Calculated properties

When Ga2SeS2 in No. 8 is calculated with optB88-vdW (remark: doubtful: it includes the strain energy of another functional's geometry), the mixing energy relative to Ga2S3 and Ga2Se3 in the Cm structure is 4.130 meV per atom. When Ga4Se5S in No. 8 is calculated with optB88-vdW (remark: doubtful: it includes the strain energy of another functional's geometry), the mixing energy relative to Ga2S3 and Ga2Se3 in the Cm structure is 5.149 meV per atom.